HSE06 ΔSCF on r²SCAN+rVV10 geometries run on HfO₂(1̄11) (monoclinic, clean surface), N atom (in C6H18N3Sn; bonded to 2 C and Sn) of the adsorbed product of the step Sn(NMe2)4 → Sn(NMe2)3* + NMe2*, coverage 0.76 per nm² (remark: not checked against measurements; the product may have lower forms) finished: nitrogen 1s binding energy minus that of nitrogen bonded to 2 carbon atoms and one tin atom in gaseous Sn(NMe2)4 = 0.04 eV
r²SCAN on r²SCAN+rVV10 geometries run on clean α-Al₂O₃(0001), F atom (bonded to Al of the surface) of intact adsorbed SF4, coverage 0.73 per nm² (remark: partly dissociated, with a bond stretched by over 18%; at best metastable, as a reacted form is lower; less sure, as electrons probably drifted into a level that the hole pulls down) finished: q_Bader(F) with the core hole (hole charge included) = -0.02 e, adsorbate's uptake of Bader electrons in response to core ionisation (overstates the charge transfer) = 0.28
GGA-PBEsol run on uncovered (111) face of rhodium, band of the rock of CH3 bonded to two Rh (the lower in wavenumber of 2 such; one mode per cell) at the reacting site after the step AlMe3 → AlMe2* + Me*, 1.0 nm² cell (remark: such values missed their lab check in r2SCAN+rVV10; the product may have lower forms) finished: harmonic frequency = 622 1/cm
r²SCAN on HSE06 geometries run on wurtzite AlN (P63mc), Ag on Al's site, charge -1, spin 1/2, about C3v symmetry, nucleus: Ag with 4 N at 2.14 to 2.18 Å, part of the defect, 2.14 Å from the atom with the most spin finished: net unpaired spin inside the atomic Voronoi polyhedron = 0.301 electrons
r²SCAN run on polar o-ZrO₂ with 12.5% of the cations replaced by Pr and 3.12% of the O sites left vacant as compensation, stress-free, one quasi-random Zr28Pr4O62 cell (remark: the polar phase is strongly distorted) finished: mean static relative permittivity at constant strain = 30.7, low-frequency dielectric constant along [100], the long axis, at constant strain = 23.6, ε_22^S (static) = 31.9, ε_c at fixed strain (static, polar axis) = 36.5
r²SCAN + T-matrix and Boltzmann transport run on cassiterite (SnO₂), substitutional S impurity at the O site (S_O), neutral, 1e20 defects/cm³, averaged over directions (remark: this method missed its lab check) finished: lattice thermal conductivity suppression (1 − κ_L/κ_L,0) at room temperature = 23 %, excess thermal resistivity at room temperature = 6.5 m K/kW
r²SCAN run on amorphous In-Ga-Zn oxide (In:Ga:Zn = 5:1:6), O atom (bonded to 1 In and 3 Zn; 3.03 Å from the defect) at interstitial H (charge -1; as a hydroxyl; nearest metals Zn at 2.3 Å, Zn at 2.6 Å, In at 2.7 Å, In at 2.9 Å and In at 2.9 Å) (remark: not checked against measurements; a learned potential made the glass; it may ionize in a larger cell; metals trap two of the electrons, and in HSE06 such forms are almost never as stable as charge +1; includes a lasting rearrangement of the glass; without the cell's charged background, about 0.2 eV higher per unit of positive charge; with the core hole its sign may differ) finished: O 1s binding energy shift without final-state effects, relative to the O average in the defect-free film = 0.28 eV, initial-state contribution to the O 1s binding energy shift, referenced to the same atom with no defect present = 0.06 eV
PW6B95-D3(BJ)//ωB97X-D3(BJ) run on ligand redistribution SiH₃Br(g) + AlH₃(g) → SiH₄(g) + AlH₂Br(g) (remark: not checked against measurements) finished: molar reaction enthalpy Δ_rH at T = 298 K = -78.7 kJ mol⁻¹
PBEsol on r²SCAN geometries run on Al1 Ni1 (Pm3̄m), vacancy-mediated migration of Sb, starting from Sb on Ni's site and a vacancy of Ni, whose lowest pair has Sb moved to Al's site (remark: not checked against measurements; an upper bound; activation energies built on it missed their lab check) finished: migration barrier in all three dimensions = 2.46 eV, maximum saddle-point energy of the dopant-moving jumps, with the lowest dopant–vacancy pair as zero = 1.25 eV
rev-vdW-DF2 run on Al(CH3CH(CH2)CH3)Cp adsorbed on Al/Cu-terminated η2-CuAl(001) (axes b < c < a) (remark: this method missed its lab check) finished: energy of formation from Al(s), CH₄(g) and H₂(g) = 7.30 eV
optB88-vdW//rev-vdW-DF2 run on step SiBr₂CH₃* → CH₃* + SiBr₂* on the tetragonal polymorph of MoSi₂, (110) facet, Mo/Si-terminated (remark: the same calculation in rev-vdW-DF2 missed its lab check) finished: activation energy from the adsorbed reactant = 1.59 eV
binary-encounter-Bethe (BEB) theory on Hartree-Fock orbitals with an ωB97M-V threshold run on gaseous InClI, name: chloroiodoindium (remark: this method missed its lab check) finished: peak value of the total electron ionisation cross-section Q_ion = 12.2 Å²
r²SCAN run on interfacial V in the Cu(111)/Ta-TaN(0001) coincidence interface (Ta-terminated TaN, WC structure type), substituting on the most open Cu site, one solute atom per 0.66 nm², matched at 4:3 surface cells, rotated by 30°, TaN strained by -0.6% and -0.6% (remark: not checked against measurements; an idealized interface, with no sites tried inside the TaN) finished: energy of the segregated solute minus that of the solute on a substitutional site in bulk Cu = -0.50 eV
r²SCAN run on HBr-modified Ge(100) (0.8 HBr nm⁻² added to the bare p(2×2) buckled-dimer surface), recoil ejection of Br from the surface, kick along the outward normal to the Br atom, which has 1 Br-Ge bond to the surface and is outermost, 1.28 nm² cell at 0 K (remark: Bader's method divides the host's own bonds unreliably) finished: pre-recoil average Bader net charge of the germanium atoms bonded to it = 0.33 e
LAK on r²SCAN geometries run on amorphous Ga-Zn oxide (Ga:Zn = 1:2), O atom (bonded to 2 Ga and 1 Zn; 3.05 Å from the defect) at interstitial H (charge +1; as a hydroxyl; nearest metals Ga at 2.3 Å, Zn at 2.4 Å, Ga at 2.4 Å, Ga at 2.6 Å and Zn at 2.7 Å) (remark: such values missed their lab check; a learned potential made the glass; the sign means little, as η is near 1) finished: ¹⁷O quadrupole coupling C_Q (eQV_zz/h) = -4.77 MHz
RPBE run on one adsorbed Hf atom on an Re(0001) substrate (remark: the same calculation in r2SCAN+rVV10 missed its lab check on barriers) finished: surface migration energy by the hopping mechanism, easiest direction = 0.254 eV
r²SCAN-D4//ωB97X-D3(BJ) run on gas-phase dissociative ionization e⁻ + WCl₅(py) → WCl₅⁺ + pyridine + 2 e⁻, py: pyridine (remark: not checked against measurements) finished: thermochemical onset at 0 K = 9.61 eV
r²SCAN run on Co atom inserted into amorphous TeO₂, charge +2, mean over cells (remark: a learned potential made the glass) finished: Q_Bader(Co) at the saddle point of the migration path = 1.33 e, total magnetic moment at the transition state of migration = 3 μB, Co nearest-neighbor distance at the top of the migration barrier = 1.89 Å, strain energy of the glass at the transition state of migration = 3.04 eV
LAK on r²SCAN geometries run on low-density a-InGaZnO₄ model with ρ = 5.53 g·cm⁻³, In atom (bonded to 5 O and 1 H; to 6 O without the defect; 1.89 Å from the defect) at an O vacancy holding one H (charge -1; as H on metal; the missing O was bonded to 3 In and 1 Zn; nearest metals Zn at 2.1 Å, In at 2.3 Å, In at 2.5 Å, In at 2.5 Å and In at 2.8 Å) (remark: such values missed their lab check, which had only other elements; a learned potential made the glass; it may ionize in a larger cell; metals trap two of the electrons, and in HSE06 such forms are almost never as stable as charge +1; the sign means little, as η is near 1) finished: ¹¹⁵In C_Q = -100 MHz
r²SCAN run on h-BN (P6₃/mmc), vacancy-Si pair (V_N–Si_B), at the measured lattice, charge -2, atom: N with 2 B at 1.42 Å and 1 Si at 1.96 Å, 2.0 Å from the defect finished: net Bader charge on N in the ground state = -2.20 e, change in N Bader charge relative to the perfect crystal = 0.02 e
ωB97M-V//ωB97X-D3(BJ) run on gaseous RhCp(NCMe), name: (acetonitrile)(cyclopentadienyl)rhodium finished: ground-state spin multiplicity (2S + 1) = 1
HSE06+D3(BJ) run on W vacancy near the interface of a-HfO₂ on single-layer WS₂, 3.1 Å into the monolayer WS2 from interface 2, at a site bonded to 6 S (remark: one site in one model; includes a wider rearrangement of the stack; not converged with the cell's size; this method missed its lab check) finished: CTL (+3/+2) referenced to the VBM of single-layer WS₂ = 0.35 eV, trap depth ε(+3/+2) below the monolayer WS₂ CBM = 1.71 eV, +3/+2 trap level above the valence band edge of amorphous HfO₂ = 1.71 eV, E_C − E_t (+3/+2, a-HfO₂) = 3.85 eV
HSE run on 4H-SiC (P6₃mc), Sc-F pair (Sc_Si–F_C), 4H polytype, charge +1, spin 1/2, on the hexagonal site of C and the quasi-cubic site of Si, about Cs symmetry, nucleus: Si with 4 C at 1.87 to 1.90 Å, 2.92 Å from the atom with the most spin, mean of 2 alike (remark: the isotropic part lacks core polarization) finished: smallest-magnitude principal value of the ²⁹Si hyperfine tensor = -25.9 MHz, intermediate-magnitude principal value of the ²⁹Si hyperfine tensor = -26.6 MHz, largest-magnitude principal value of the ²⁹Si hyperfine tensor = -32.7 MHz
r²SCAN+rVV10 run on α-cristobalite SiO₂(101) slab bearing 4.9 single silanols (≡Si-OH) per square nanometer of surface, gain peak (mostly the bend of CH bonded to two C and Ir) in the infrared difference spectrum (after less before, reacting groups only, field normal to the surface, 20 cm-1 line width) of the step O-H* + Ir(MeCp)(chd) → O-Ir(chd)* + MeCpH (chd = 1,3-cyclohexadiene), 1.6 nm² cell (remark: not checked against measurements; the product may have lower forms) finished: IR band strength gained per cell, quoted for a single line with the same peak height = 3.3 km/mol